First-principles data

According to r2SCAN, Pb2Cd5S6Se (space group #160) has an energy of formation of -0.7 eV/atom.
At the PBEsol level, CuUSb2 (space group #129) shows a net moment of 0.6 μB/atom.
According to r2SCAN, Os2Sb2TeS (space group #2) (-2.4% strain applied along the [010] axis) has a theoretical smallest direct gap of 1.008 eV.
At the vdW-DF-cx level, MoV4Ge3 (space group #140) shows a density of states within about 0.4 eV of the Fermi level of 0.730 states/eV per atom.